Calculated properties

Task: estimate the PBEsol ΔSCF on r²SCAN+rVV10 geometries result for the pristine (001) facet of m-HfO₂ (remark: its lab check passed, but had no case like this; the surface is metastable, as it has a lower form).
Answer: core-level O 1s binding energy (interior line, about 5 Å deep, from the vacuum level, calibrated to one measured line) 536.18 eV

Task: estimate the HSE06 ΔSCF on r²SCAN+rVV10 geometries result for an O atom (in C8H11O2Si; bonded to C and Si; accepting an H bond from O; one of 2 alike) of the adsorbed product of the step O-H* + SiPh(OMe)3 → O-SiPh(OMe)2* + MeOH on α-cristobalite SiO2(101) with 4.9 single silanols per nm² (coverage 0.61 per nm²) (remark: its lab check passed, but had no case like this; the product may have lower forms).
Answer: core-level O 1s binding energy (from the vacuum level of the adsorbate-free surface, calibrated to one measured line) 538.25 eV and core-level O 1s binding-energy shift (relative to the substrate's own line) 0.30 eV

Q: What does HSE06 ΔSCF on r²SCAN+rVV10 geometries give for a surface O atom (bonded to H and 2 Ti; 1.1 Å below the adsorbate-free surface's top heavy atom) beside reacted MoF6 (split into F5MoO (with O from the slab, on Ti) and F (on Ti)) on hydroxyl-covered anatase TiO₂(001) with a terminal OH density of 4.7 × 10¹⁴ cm⁻² (θ = 0.78 nm⁻²) (remark: its lab check passed, but had no case like this; the real surface's full reconstruction is left out; other products may be lower)?
A: The core-level O 1s binding energy (from the vacuum level of the adsorbate-free surface, calibrated to one measured line) is 537.31 eV and the core-level O 1s binding-energy shift (relative to the substrate's own line) is 1.55 eV.

Task: estimate the HSE06 ΔSCF on r²SCAN+rVV10 geometries result for a surface O atom (bonded to 2 Al, and to Hf of the adsorbate; accepting an H bond from O; level with the adsorbate-free surface's top heavy atom) beside the adsorbed product of the step O-H* + Hf(NEtMe)4 → O-Hf(NEtMe)3* + HNEtMe on hydroxylated α-Al₂O₃(0001) (15.3 bridging OH/nm²) (θ = 0.73 nm⁻²) (remark: its lab check passed, but had no case like this; the product may have lower forms).
Answer: core-level O 1s binding energy (from the vacuum level of the adsorbate-free surface, calibrated to one measured line) 533.27 eV and core-level O 1s binding-energy shift (relative to the substrate's own line) -0.88 eV

Q: What does RPBE ΔSCF on r²SCAN+rVV10 geometries give for an O atom (in C8H8O2Ru; bonded to C, and to Ru of the surface; one of 2 alike) of reacted tricarbonyl(1,3-cyclohexadiene)ruthenium (split into C8H8O2Ru (on Ru) and CO (on Ru)) on bare Ru(0001) surface (θ = 0.99 nm⁻²) (remark: its lab check passed, but had no case like this; other products may be lower)?
A: The core-level O 1s binding energy (from the Fermi level, calibrated to one measured line) is 530.73 eV.

Task: estimate the HSE06 ΔSCF on r²SCAN+rVV10 geometries result for an O atom (in ClMoO2; bonded to Mo) of reacted MoO2Cl2 (split into ClMoO2 (on O and Y) and Cl (on Y)) on clean bixbyite Y₂O₃(111) surface (θ = 0.52 nm⁻²) (remark: its lab check passed, but had no case like this; other products may be lower).
Answer: core-level O 1s binding energy (from the vacuum level of the adsorbate-free surface, calibrated to one measured line) 535.64 eV and core-level O 1s binding-energy shift (relative to the substrate's own line) 1.89 eV

Q: What does RPBE ΔSCF on r²SCAN+rVV10 geometries give for an O atom (bonded to C; O-C 1.15 Å; one of 3 alike) of intact adsorbed W(CO)6 on bare C54-TiSi2(001) (coverage 0.64 per nm²) (remark: its lab check passed, but had no case like this; the thin slab distorts; the surface is metastable, as it has a lower form; at best metastable, as a reacted form is lower; a charge-transfer final state, so the main line may lie higher)?
A: The core-level O 1s binding energy (from the Fermi level, calibrated to one measured line) is 532.40 eV.

Task: estimate the RPBE ΔSCF on r²SCAN+rVV10 geometries result for an O atom (bonded to C and Si) of intact adsorbed Si(OEt)4 on bare Rh(111) (coverage 1.01 per nm²) (remark: its lab check passed, but had no case like this; the hole is probably overscreened in this small cell; a charge-transfer final state, so the main line may lie higher).
Answer: core-level O 1s binding energy (from the Fermi level, calibrated to one measured line) 533.39 eV

Task: estimate the r²SCAN ΔSCF on r²SCAN+rVV10 geometries result for an O atom (bonded to C; 4.3 Å above the adsorbate-free surface's top heavy atom; one of 3 alike) of intact adsorbed W(CO)6 on pristine p(2×2)-reconstructed Si(100) with buckled dimers (θ = 0.85 nm⁻²) (remark: its lab check passed, but had no case like this; at best metastable, as a reacted form is lower; less sure, as electrons probably drifted into a level that the hole pulls down).
Answer: core-level O 1s binding energy (from the vacuum level of the adsorbate-free surface, calibrated to one measured line) 538.56 eV

Task: estimate the r²SCAN ΔSCF on r²SCAN+rVV10 geometries result for an O atom (bonded to C; one of 3 alike) of intact adsorbed Mo(CO)6 on pristine (1̄11) facet of m-ZrO₂ (θ = 0.75 nm⁻²) (remark: its lab check passed, but had no case like this).
Answer: core-level O 1s binding energy (from the vacuum level of the adsorbate-free surface, calibrated to one measured line) 538.19 eV, core-level O 1s binding-energy shift (relative to the substrate's own line) 3.04 eV, initial-state part of the O 1s shift (relative to the substrate's own line) 2.21 eV and final-state (screening) part of the O 1s shift (relative to the substrate's own line) 0.83 eV

Task: estimate the PBEsol ΔSCF on r²SCAN geometries result for the mean line of the regular O atoms 3 to 5.5 Å from the metal in the monoclinic HfO2(010) in a stack of monoclinic HfO2(010) between Pt(111) electrodes (remark: one small model of the interface; the oxide's binding energies are probably too high).
Answer: core-level O 1s binding energy (from the Fermi level, calibrated to one measured line) 530.38 eV

Q: What does PBEsol ΔSCF on r²SCAN+rVV10 geometries give for an O atom (in ClMoO2; bonded to Mo; one of 2 alike) of the adsorbed product of the step O-H* + MoO2Cl2 → O-MoO2Cl* + HCl on AlN(101̄0) with one OH adsorbed at each top-layer Al site and one H at each top-layer N site (θ = 1.08 nm⁻²) (remark: its lab check passed, but had no case like this; the surface is metastable, as it has a lower form; the product may have lower forms)?
A: The core-level O 1s binding energy (from the vacuum level of the adsorbate-free surface, calibrated to one measured line) is 535.72 eV.